compound	symmetry	system	functional	remark	result
second intermediate in the cleavage of the Mo–O bond of the MoO3 cluster model MoO2(OH)-OMoO2OH by HF2⁻ in aqueous solution	-	2 further explicit waters, etchant at 1 mol/L, a path on which the metal first binds the new group; at this point: with the bond whole and a new group other than water on the metal	B3LYP-D4/C-PCM	-	Mo(central)–O(leaving) bond length 1.887 angstrom
amorphous phase of In-Ga-Zn-O with 2:1:3 cation stoichiometry	-	O atom (neighbours Zn at 2.00 Å (which has 4 O), In at 2.09 Å (5 O), In at 2.10 Å (5 O), Zn at 2.14 Å (5 O)), defect-free quenched configuration #7, spectral broadening 1 eV, measured ZnO peak used as the energy calibration standard	r²SCAN with half a core hole	not checked against measurements; a learned potential made the glass	O K-edge absorption cross section at the 1st of 3 peaks 1.03 Mb; O K-edge XAS intensity at the top of peak 2 of 3 (as a cross section) 0.99 Mb; O K-edge absorption cross section at the 3rd of 3 peaks 0.70 Mb
amorphous InZnO_x (In/Zn = 1/3)	-	Zn atom (bonded to 5 O; 2.90 Å from the defect) at an O vacancy (charge +2; the missing O was bonded to 4 Zn; nearest metals Zn at 1.9 Å, Zn at 2.1 Å, Zn at 2.4 Å, Zn at 2.9 Å and Zn at 2.9 Å)	r2SCAN meta-GGA	such values missed their lab check; a learned potential made the glass	zinc-67 quadrupolar coupling C_Q 12.4 MHz; electric field gradient asymmetry parameter 0.20
zinc-blende GeSi	-	complex of gallium incorporated on the silicon sublattice and gallium incorporated on the silicon sublattice (Ga_Si–Ga_Si), an ordered alloy, charge -1, spin 1/2, about C2v symmetry, nucleus: Si with 4 Ge at 2.37 to 2.41 Å, 2.37 Å from the atom with the most spin, mean of 2 alike	HSE06 hybrid DFT	the cell is far too small for this state; the isotropic part lacks core polarization	smallest-magnitude principal value of the ²⁹Si hyperfine tensor 4.11 MHz; ²⁹Si hyperfine parameter A_2 (principal values ordered by magnitude) 6.96 MHz; ²⁹Si A-tensor eigenvalue of greatest magnitude 7.57 MHz
SiC	P63mc	Be on Si's site at the C core of the basal 90° Shockley partial, 4H polytype, Burgers vector 1/3⟨1-100⟩, line along ⟨11-20⟩, glide plane (0001), core structure: glide set, with the double-period reconstruction, one defect per 12.3 Å of line	r2SCAN meta-GGA	not checked against measurements	core-site defect level (0/-1) above bulk E_v 0.80 eV; core-site defect level (-1/-2) above bulk E_v 1.64 eV; charge transition level ε(0/-1) in the bulk, relative to the VBM 0.14 eV; charge transition level ε(-1/-2) in the bulk, relative to the VBM 0.81 eV
AlMo3	Pm-3n	vacancy-mediated yttrium diffusion, on the Mo sublattice, in a pair with one Mo vacancy	optB86b-vdW on r²SCAN geometries	not checked against measurements	solute–vacancy binding energy (positive = attractive) 1.60 eV
bare β-Si3N4(0001)	-	surface N atom (bonded to 2 Si, and to Zr of the adsorbate; 0.3 Å below the adsorbate-free surface's top heavy atom; one of 3 alike) beside intact adsorbed ZrCp(NMe2)3, coverage 0.67 per nm²	HSE06 ΔSCF on r²SCAN+rVV10 geometries	its lab check passed, but had no case like this; the surface is metastable, as it has a lower form; partly dissociated, with a bond stretched by over 18%	binding energy E_b of the nitrogen 1s level with respect to the vacuum level of the surface without adsorbates (calibrated to one measured line) 402.01 eV; N 1s relative binding energy (substrate line set to zero) -0.65 eV
step CH2NCCH* → CHCN* + CH2* on the (001) surface of η2-CuAl (b < c < a) with Al/Cu termination	-	-	RPBE//rev-vdW-DF2	not checked against measurements	ΔE_rxn (species adsorbed separately) -0.51 eV
an extra Ni atom in amorphous La2Hf2O7	-	charge +2, Fermi level at mid-gap, mean over cells' lowest sites	DD-PBE0 on r²SCAN geometries	not checked against measurements; a learned potential made the glass	E_sol (ref. free Ni atom) -3.18 eV
titanium disilicide	Fddd	randomly distributed substitutional Mg on Ti sites, 19% of Ti sites, equivalent to 6.2 per 100 total lattice sites	r²SCAN on PBEsol geometries	-	DOS at E_F 0.36 states/(eV atom)
post-reaction complex for the gas-phase ligand metathesis GaF3 + SiH(CH3)3 → GaHF2 + SiF(CH3)3	-	2S+1 = 1	r²SCAN-D4//ωB97X-D3(BJ)	not checked against measurements	H_rel (298 K, separated reactants as zero) -173.8 kJ mol⁻¹
alpha-alumina	R-3c	complex of zinc incorporated on the aluminum sublattice and calcium incorporated on the aluminum sublattice (Zn_Al–Ca_Al), q = -1, S = 1/2, approximately C1 symmetry	PBEsol on HSE06 geometries	-	net spin magnetization summed over all Al sites -0.01 electrons; net spin magnetization summed over all Ca sites 0.01 electrons; net spin magnetization summed over all O sites 0.95 electrons; net spin magnetization summed over all Zn sites 0.04 electrons
the reaction MoH2Cp2* → MoH2(cyclo[CCHCHCHCH])(Cp)* + H* on Si-terminated tetragonal MoSi2(112) precovered with 3.6 N(CH3)2 per nm²	-	1.65 nm² cell	rev-vdW-DF2	-	breaking C-H bond distance at the TS 1.21 angstrom; magnitude of the imaginary frequency at the transition state in the rigid-slab approximation 86 cm-1; q_ads(TS), net Bader charge 0.11 e; E_ZPE(TS) − E_ZPE(IS) -0.07 eV
reaction PtCl2(CO)2* → PtCl(CO)2* + Cl* on Si-terminated PtSi(011) (axes b < a < c) precovered with 5.7 Cl per nm²	-	slab cell with a surface area of 1.58 nm²	harmonic transition-state theory on RPBE//rev-vdW-DF2	the saddle has no imaginary mode on a rigid slab; the surface itself rearranges; the saddle is mainly another motion than the bond's breaking; may be too fast, as any rise to the separated fragments isn't counted; the reactant is unbound in this method, so this means little	log10 of the forward rate coefficient in s⁻¹ at 200 °C -25.6; log10 of the forward rate coefficient in s⁻¹ at 300 °C -19.3; log10 of the forward rate coefficient in s⁻¹ at 400 °C -14.8
HfSiO4	I41/amd	La on Hf's site next to Ti on Hf's site, in its lowest form at each charge	r2SCAN meta-GGA	not checked against measurements	Ω_rel for q = -1 with E_F at the valence-band maximum 12.1 Å³; relaxation volume in charge state -1 with the Fermi level at the conduction band minimum 8.1 Å³; rate of change of the formation energy with equibiaxial tensile strain in (001), charge -1, Fermi level at the top of the valence band -214 meV/%; rate of change of the formation energy with uniaxial-stress tensile strain along [100], q = -1, Fermi energy at the valence band edge, lowest value over orientations -102 meV/%; max ∂E_form/∂ε for [100] uniaxial stress, tension positive, maximum taken over orientations, charge state q = -1, ε_F = VBM -101 meV/%
amorphous In-Ga-Zn oxide (In:Ga:Zn = 2:3:1)	-	O atom (bonded to 1 In and 2 Ga; to 2 In and 1 Ga without the defect; 2.47 Å from the defect) at interstitial H (charge -1; as H on metal; nearest metals In at 1.8 Å, In at 2.1 Å, Ga at 2.7 Å, Ga at 2.8 Å and In at 3.2 Å)	r2SCAN meta-GGA	not checked against measurements; a learned potential made the glass; the structure isn't a minimum in HSE06; usually not the lowest form at this charge; includes a lasting rearrangement of the glass; without the cell's charged background, about 0.2 eV higher per unit of positive charge; with the core hole its sign may differ	initial-state chemical shift of the O 1s binding energy from its mean in the defect-free film 0.23 eV; initial-state ΔBE(O 1s) vs. the same atom without the defect -0.12 eV
amorphous phase of In-Ga-Zn-O with 2:1:2 cation stoichiometry	-	O atom (bonded to 1 Ga and 2 Zn; to 1 Ga and 3 Zn without the defect; 2.51 Å from the defect) at an O vacancy (charge +2; the missing O was bonded to 1 In, 1 Ga and 1 Zn; nearest metals Zn at 2.7 Å, Zn at 2.7 Å, Ga at 2.8 Å, In at 3.1 Å and Ga at 3.6 Å)	r2SCAN meta-GGA	not checked against measurements; a learned potential made the glass; includes a lasting rearrangement of the glass; without the cell's charged background, about 0.2 eV higher per unit of positive charge; with the core hole its sign may differ	initial-state chemical shift of the O 1s binding energy from its mean in the defect-free film 0.02 eV; initial-state ΔBE(O 1s) vs. the same atom without the defect -0.46 eV
gas-phase dipolar dissociation e⁻ + Mn(CF3)(CO)5 → Mn(CF3)(CO)4⁻ + CO⁺ + e⁻	-	-	ωB97M-V//ωB97X-D3(BJ)	not checked against measurements; far from the other functionals	reaction threshold energy from thermochemistry at 0 K 13.31 eV
Si3≡C• dangling bond near the SiO2/4H-SiC polar-face interfaces, model 4	-	0.7 Å into the 4H-SiC from interface 2, the C face, (000-1), of 4H-SiC against SiO2, total charge 0, reaction: C• + H2 → C-H + H	r²SCAN + transition-state theory with a kT/h prefactor	one path at one site in one model; the same calculation in HSE06 missed its lab check	common logarithm of the forward rate coefficient in s⁻¹, with zero-point correction, at 125 °C 8.9; common logarithm of the forward rate coefficient in s⁻¹, with zero-point correction, at 400 °C 10.8; zero-point-corrected log10 of the reverse reaction rate in s⁻¹ at 125 °C 10.8; zero-point-corrected log10 of the reverse reaction rate in s⁻¹ at 400 °C 11.9
tungsten	Im-3m	[010] step on the (100) surface, unreconstructed monolayer-high step modeled by a (501) vicinal slab with 7.9 Å terraces, at the W site having 11 neighbors within a radius of 3.28 Å	GGA-PBEsol	-	outward displacement from the bulk position normal to the vicinal surface 0.01 angstrom; mean bond-length relaxation (d − d_bulk)/d_bulk -1.0 %; centre of gravity of the occupied d states referenced to the Fermi energy -2.56 eV
precursor complex for the gas-phase PtCl2(CO)2 + SiHCl → Pt(SiHCl2)Cl(CO)2 insertion	-	2S+1 = 1	ωB97M-V//ωB97X-D3(BJ)	not checked against measurements	H_rel (298 K, separated reactants as zero) -53.2 kJ mol⁻¹
cubic gallium antimonide	-	zinc interstitial (Zn_i), charge state 0, 1×10²⁰ defects per cm³	PBEsol (partly with r²SCAN force constants) + T-matrix and Boltzmann transport	the same calculation in r2SCAN missed its lab check; from a small supercell, whose images affect the defect strongly; the host's gap nearly or wholly closes in this functional	phonon thermal conductivity at 300 K including only the defect's force-constant perturbation and not its mass 16.1 W m-1 K-1
wurtzite AlN	P63mc	C on N's site next to Ge on Al's site, charge -1, spin 1/2, about Cs symmetry, nucleus: Al with 4 N at 1.85 to 1.91 Å, 3.16 Å from the atom with the most spin, mean of 2 alike	PBEsol on HSE06 geometries	this charge is never the stable one; rough, as it's sensitive to the k-mesh; the isotropic part lacks core polarization	isotropic hyperfine parameter a for ²⁷Al 15.5 MHz; axial part b of the aluminum-27 hyperfine interaction (A∥ = A_iso + 2b) 0.99 MHz
single Ag adatom at a type-A step edge (square microfacet) of Zn(0001)	-	-	transition-state theory on r²SCAN+rVV10	this method missed its lab check on barriers; the prefactor is assumed, and may be tenfold off; only a scale, as the barrier is under 3 kT	Γ_ex per path for step descent at 25 °C 5e+11 s⁻¹; Γ_ex per path for step descent at 100 °C 6.1e+11 s⁻¹; Γ_ex per path for step descent at 250 °C 7.6e+11 s⁻¹; Γ_ex per path for step descent at 400 °C 8.6e+11 s⁻¹
the gas-phase dissociative electron attachment e⁻ + SbCl3(PMe3) → SbCl2(PMe3) + Cl⁻	-	-	r²SCAN-D4//ωB97X-D3(BJ)	not checked against measurements	reaction threshold energy from thermochemistry at 0 K -0.22 eV
amorphous phase of In-Ga-Zn-O with 10:1:1 cation stoichiometry	-	In atom (bonded to 5 O at 2.08 to 2.17 Å), undefected host, quenched structure no. 7	LAK on r²SCAN geometries	such values missed their lab check, which had only other elements; a learned potential made the glass	C_Q (e²qQ/h) of ¹¹⁵In 153 MHz
an S vacancy with added F near the interface of amorphous HfO2 on monolayer WS2	-	1.5 Å into the monolayer WS2 from interface 1	r²SCAN+rVV10	one site in one model; the same calculation in HSE06 missed its lab check	energy separation from the monolayer WS2 VBM up to the (+1/0) transition level 1.06 eV
amorphous In-Ga-Zn oxide (In:Ga:Zn = 3:1:1)	-	O atom (bonded to 3 In and 1 Zn; 3.05 Å from the defect) at an O vacancy holding two H (charge +2; as one H on metal and a hydroxyl; the missing O was bonded to 1 In and 2 Ga; nearest metals Ga at 1.9 Å, Ga at 2.2 Å, In at 2.8 Å, In at 3.4 Å and In at 3.5 Å)	HSE06 on r²SCAN geometries	such values missed their lab check; a learned potential made the glass	¹⁷O C_Q 3.94 MHz
amorphous phase of In-Ga-Zn-O with 1:2:1 cation stoichiometry	-	O atom (bonded to 1 In, 1 Ga and 1 Zn; 3.15 Å from the defect) at an O vacancy holding one H (charge +1; as H on metal; the missing O was bonded to 1 In and 2 Ga; nearest metals Ga at 1.7 Å, In at 2.7 Å, Ga at 2.9 Å, Ga at 3.0 Å and Zn at 3.1 Å)	r2SCAN meta-GGA	such values missed their lab check; a learned potential made the glass	¹⁷O C_Q 5.23 MHz; electric field gradient asymmetry parameter 0.56
amorphous GaZnO_x (Ga/Zn = 1/5)	-	O atom (bonded to 4 Zn at 1.90 to 2.06 Å), undefected host, quenched structure no. 5	LAK on r²SCAN geometries	such values missed their lab check; a learned potential made the glass	¹⁷O C_Q 2.86 MHz
the aqueous cleavage of the Hf-N bond of Hf(OH)3-NHHf(OH)3 (a cluster model of the oxidised surface of a nitride of Hf) by H3PO4	-	3 further explicit waters, etchant at 1 mol/L, a path on which the metal first binds the new group	LC-ωPBE-D3(BJ)/SMD//B3LYP-D4	this method missed its lab check; another path, with a much lower barrier, may be taken instead; rough, as its top isn't a saddle; the metal has fewer neighbors than in many solids, so may react far more easily than its film; the metal may hold too few waters; ωB97M-V's barriers on metals are below measured ones; forms with a further bridge, which can be much lower, were left out	log10 k (Eyring, per bond, k in s⁻¹, 25 °C, 1 M etchant) 1.0
wurtzite GaN	P63mc	Sc on Ga's site next to interstitial H, in its lowest form at each charge	HSE06 hybrid DFT	not checked against measurements	lowest diagonal component of the elastic dipole tensor in its principal axes, for charge state +1 and a Fermi level at the valence band edge (positive if it swells the crystal) 7.7 eV; intermediate principal value of the force dipole tensor (elastic dipole, positive for dilation of the crystal) in the +1 charge state, E_F at the valence band top 10.9 eV; highest principal component of the elastic dipole tensor, P_max (charge state +1, Fermi level at the valence band maximum, positive for expansion of the host) 13.4 eV